DFT results

Task: estimate the RPBE on rescaled r2SCAN geometries result for a free-standing 2.93 nm thick (001) film of TaAs (I41md) (20 atomic layers, unlike faces with the top one Ta-terminated).
Answer: largest atomic moment, m_max 0.67 μ_B, minimum local magnetic moment (negative if antiparallel to the largest) -0.01 μ_B and sum of local magnetic moments per 20-atom cell 0.69 μ_B

Q: What does LAK on r2SCAN geometries give for an In atom (neighbours O at 2.12, 2.17, 2.18 and 2.20 Å; H at 1.86 Å; nearest metal Zn at 3.17 Å; 1.86 Å from the defect) at an O vacancy with one H 2.0 Å away (charge -1; as H on metal; the missing O was bonded to 1 In, 1 Ga and 1 Zn; the metals nearest to the vacant site are Zn at 1.6 Å, Ga at 1.7 Å, In at 2.3 Å, Zn at 3.4 Å and In at 3.4 Å) in amorphous In-Ga-Zn oxide (In:Ga:Zn = 5:1:6) (remark: such values missed their lab check, which had only other elements; a learned potential made the glass; it may ionize in a larger cell; metals trap two of the electrons, and in HSE06 such forms are almost never as stable as charge +1)?
A: The QCC C_Q for In-115 is 165 MHz and the quadrupolar asymmetry is 0.81.

Task: estimate the HSE06 ΔSCF on r2SCAN+rVV10 geometries result for an O atom (in C2H7O3Si; bonded to C and Si; accepting an H bond from O) of the adsorbed product of the step O-Si(OMe)3* + H2O → O-Si(OH)(OMe)2* + MeOH (earlier: Si(OMe)4 binds at O-H and loses OMe as MeOH) on SiO2 (amorphous, 4.1 surface OH per nm²) (adsorption density 0.69 nm⁻²) (remark: its lab check passed, but had no case like this; one small patch, and a learned potential made the glass; the surface is metastable, as it has a lower form; the product may have lower forms).
Answer: O 1s binding energy (referenced to the vacuum level of the adsorbate-free surface, calibrated to one measured line) 538.34 eV and O 1s BE shift from the substrate signal 0.17 eV

Task: estimate the LAK on r2SCAN+rVV10 geometries result for MoTe2 (2H polytype, P63/mmc) containing 2.6×10²⁰ V atoms per cm³ on 2% of its Mo lattice sites (periodically doped bulk layered solid, neutral dopants, cell held at the pristine r2SCAN+rVV10 size and shape, no spin-orbit interaction) (remark: not checked against measurements).
Answer: doping-induced shift of the lowest level of the split valence band edge (minority spin) -0.135 eV, VBM spectral weight in the lowest of its split levels (minority spin) 11 %, energy shift on doping of the second-lowest component of the split valence band maximum in the minority-spin channel 0.063 eV and minority-spin spectral weight of the second-lowest level of the split valence band edge 85 %

Q: What does optB88-vdW//rev-vdW-DF2 give for the splitting of surface-bound HCOOH into surface-bound CHOH and O on the iridium (111) surface already carrying 1.9 cyclopentadienyl ligands per square nanometer (1.61 nm² of surface per periodic cell) (remark: the same calculation in rev-vdW-DF2 missed its lab check on clean surfaces' barriers; the layer has a lower arrangement that the search missed; any barrier to entering the layer is left out)?
A: The transition-state energy relative to the gas-phase reactant is 0.15 eV.

Task: estimate the LAK ΔSCF on r2SCAN geometries result for a metal with a share of the trapped electrons at an O vacancy holding one H (charge -1; with two electrons trapped on metals) in amorphous In-Ga-O with In:Ga = 1:2 (remark: not checked against measurements; a learned potential made the glass; without the cell's charged background, about 0.2 eV higher per unit of positive charge; some sites aren't minima in HSE06; some sites include a lasting rearrangement of the glass; most sites are probably less stable than at charge +1).
Answer: Ga 2p core-level shift (CLS) averaged over 17 Ga sites and referenced to the mean Ga binding energy in the defect-free film -0.55 eV, ΔE_B(Ga 2p) relative to the Ga average in the defect-free film (minimum of 17 Ga sites) -0.96 eV and E_b(Ga 2p, highest of 17 Ga sites) − E_b(Ga 2p, defect-free film mean) -0.09 eV

Q: What does r2SCAN+rVV10 give for an interstitial As atom in Ge4SeS3 (No. 2) (ordered phase of the alloy)?
A: The net atomic charge of As from Bader analysis, defect charge state +3 is 0.25 e and the net atomic charge of As from Bader analysis, defect charge state -1 is -0.11 e.

Q: What does LAK on r2SCAN geometries give for a Zn atom (bonded to 5 O; to 4 O without the defect; 2.64 Å from the defect) at interstitial H (charge -1; as a hydroxyl; nearest metals Zn at 2.4 Å, Ga at 2.4 Å, Zn at 2.4 Å, Zn at 2.6 Å and Ga at 3.2 Å) in amorphous Ga-Zn oxide (Ga:Zn = 1:1) (remark: such values missed their lab check; a learned potential made the glass; metals trap two of the electrons; includes a lasting rearrangement of the glass; the sign means little, as η is near 1)?
A: The ⁶⁷Zn quadrupole coupling constant (C_Q) is 15.7 MHz.

Task: estimate the DD-r2SCAN + one-dimensional multiphonon theory with HSE06 coupling result for C at the O position in HfO2 (No. 29) (O site with Hf coordination number 4 and average bond distance 2.18 Å, supercell moment 0 μB for charge +6, 1 μB for charge +5, metastable atomic arrangement for charge +6) (remark: it has rearranged away from the named sites; one charge is never the lowest (negative U); an unsure charge correction; a lower structure may be missing; the repulsion is overstated; such values missed their lab check badly, and real capture can be far faster).
Answer: hole-capture cross section of the +5 charge state at 300 K, direct multiphonon process 2.4e-22 cm²

Task: estimate the RPBE//rev-vdW-DF2 result for the reaction Ru(hfac)2(CO)2* → Ru(hfac)2(CO)* + CO* on Ru(0001) precovered with 3.8 NH per nm² (1.59 nm² cell, hfac: hexafluoroacetylacetonate) (remark: any barrier to entering the layer is left out).
Answer: transition-state energy relative to the gas-phase reactant 1.02 eV

Q: What does optB88-vdW//rev-vdW-DF2 give for the reaction Rh(EtCp)(cod)* + O* → Rh(EtCp)* + cyclo[CH(O)CH2CH2CHCHCH2CH2CH]* on Rh(100) (cod: 1,5-cyclooctadiene) (remark: the same calculation in rev-vdW-DF2 missed its lab check; an adsorbed state has a lower form, perhaps behind a barrier; only an estimate, as no saddle converged)?
A: The E_TS − E_IS, with the reactants adsorbed separately as the initial state is 3.52 eV.

Task: estimate the r2SCAN with HSE06 band edges result for Br on S's site in zinc-blende CdS (F-43m) (in the growth that favours it most, with chemical potentials relative to the elements of -1.6 eV for Br and -1.61 eV for S) (remark: not checked against measurements).
Answer: formation energy at the VBM for charge state +1 -1.50 eV and midgap formation energy -0.44 eV

Task: estimate the RPBE on rescaled r2SCAN geometries result for an added chlorine atom in amorphous Ru80P20 (in one cell, at the highest saddle of the easiest endless path, with nearby atoms Ru 2.20, Ru 2.24, Ru 2.24, Ru 2.27, Ru 2.29, Ru 2.74 Å away, without zero-point energy) (remark: not checked against measurements; for H in metallic glasses such barriers are mostly above the measured ones; a learned potential made the glass).
Answer: activation energy for permeation per atom relative to Cl2 gas 4.45 eV

Task: estimate the harmonic transition-state theory on r2SCAN+rVV10//rev-vdW-DF2 result for the reaction SiH3CH3* → CH3* + SiH3* on Si-terminated CoSi2(111) precovered with 1.3 iPr-amd per nm² (1.49 nm² cell, iPr-amd: N,N'-diisopropylacetamidinate) (remark: the same calculation in rev-vdW-DF2 missed its lab check on clean surfaces' barriers).
Answer: lg(k_fwd/s⁻¹) at 200 °C -7.1, lg(k_fwd/s⁻¹) at 300 °C -4.1, lg(k_fwd/s⁻¹) at 400 °C -1.9, log10 of the site-normalized backward rate constant in s⁻¹ at unit coverages, 300 °C -9.1 and log10 γ (reaction probability per gas-phase collision with the surface, no blocking by the layer, 300 °C) -16.7

Task: estimate the RPBE result for diffusion of the pair of substitutional S and a vacancy on Si sites along the (103)[010] symmetric tilt grain boundary in C11b MoSi2 (remark: not checked against measurements).
Answer: energy of the defect at the boundary minus that of the same defect in bulk MoSi2 -1.26 eV

Q: What does HSE06 give for Ni at the Ti position in anatase TiO2 (No. 141) (charge +1, spin 1/2, about Cs symmetry, nucleus: Ti with 6 O at 1.93 to 1.98 Å, 5.55 Å from the atom with the most spin) (remark: hardly checked against measurements for such a metal; a lower, rearranged state exists)?
A: The ⁴⁷Ti principal hyperfine coupling constant (smallest in magnitude) is 0.45 MHz, the principal titanium-47 hyperfine parameter of intermediate magnitude is 0.49 MHz, the principal value of A(⁴⁷Ti) with the largest magnitude is 0.79 MHz and the core contribution to A_iso(⁴⁷Ti) is -0.10 MHz.

Task: estimate the r2SCAN+rVV10 result for N2H4 over fluorinated c-Y2O3(111) (bixbyite, 3.1 F_br per nm²) (not dissociated, surface concentration 0.52E14 cm-2).
Answer: net atoms-in-molecules (Bader) charge on the adsorbate 0.04 e and ΔE_vac on adsorption -0.44 eV

Q: What does HSE06 ΔSCF on r2SCAN+rVV10 geometries give for a C atom (in C5HF6O2; bonded to 3 F and C; one of 2 alike) of reacted hexafluoroacetylacetone (enol) (split into C5HF6O2 (on Ga) and H (on O)) on InGaZnO4 (amorphous, 6.9 surface OH per nm²) (adsorption density 0.86 nm⁻²) (remark: not checked against measurements; one small patch, and a learned potential made the glass; the surface is metastable, as it has a lower form; other products may be lower; less sure, as electrons probably drifted into a level that the hole pulls down)?
A: The C 1s BE shift relative to the free Hhfac molecule (C bonded to 3 F and C), 2-atom average is -1.31 eV.

Task: estimate the ωB97X-D3(BJ) result for gaseous P(iPr)3⁺ (doublet, cation of: triisopropylphosphine).
Answer: Hirshfeld charge q(P) 0.43 e, Hirshfeld charge on each isopropyl ligand 0.18 e, Hirshfeld spin density on P 0.71 and Hirshfeld spin population on each isopropyl ligand 0.10

Task: estimate the r2SCAN result for Hf at the Al position adjacent to a missing N atom in wurtzite AlN (most stable configuration of each charge state) (remark: not checked against measurements).
Answer: E(−/0) - E_VBM 3.75 eV, pressure coefficient of the (0/-1) transition level relative to the valence band maximum 7 meV/GPa and d[E_C − ε(0/-1)]/dP 35 meV/GPa

Task: estimate the harmonic transition-state theory on rev-vdW-DF2 result for the dissociation of adsorbed MoOF4 into adsorbed MoOF3 and F on C2H5-precovered Mo(110) (3.6 C2H5 per nm²) (1.12 nm² of surface per periodic cell) (remark: this method missed its lab check on clean surfaces' barriers; the layer rearranges into a higher form than its reference, and a lower one may exist; it may split as it lands; the barrier may be too high, as the path starts above the reactants' lowest state; may be too fast, as any rise to the separated fragments isn't counted).
Answer: lg(k_fwd/s⁻¹) at 200 °C 7.3, lg(k_fwd/s⁻¹) at 300 °C 8.4 and lg(k_fwd/s⁻¹) at 400 °C 9.2

Q: What does HSE06 on r2SCAN+rVV10 geometries give for Hf0.5Zr0.5O2:Gd (12.5 cat%) in the monoclinic P21/c phase with compensating V_O on 3.12% of sites (on a (001) polar-phase template at -2% epitaxial strain, in its own energetically favored orientation, one Hf14Zr14Gd4O62 quasirandom configuration) (remark: not checked against measurements)?
A: The energy relative to the polar orthorhombic Pca2_1 film is -17.7 meV per formula unit.

Q: What does HSE06 on r2SCAN geometries give for interstitial Zr at the perfect 60° dislocation in Si (No. 227) (Burgers vector 1/2⟨110⟩, line along ⟨110⟩, glide plane (111), core structure: glide set, with a 5/7 ring and its core atoms paired along the line, one defect per 15.4 Å of line) (remark: the same calculation in r2SCAN missed its lab check)?
A: The dislocation binding energy of the defect with charge +1, positive if attractive is 1.42 eV and the dislocation binding energy of the defect with charge 0, positive if attractive is 1.78 eV.

Q: What does transition-state theory on r2SCAN+rVV10 give for Mn/Pt(111) (single adatom, 1.5% biaxial compression) (remark: not checked against measurements; only a scale, as the barrier is under 3 kT)?
A: The surface-diffusion hop rate per path, lowest-barrier direction, 400 °C is 1.9e+11 s⁻¹.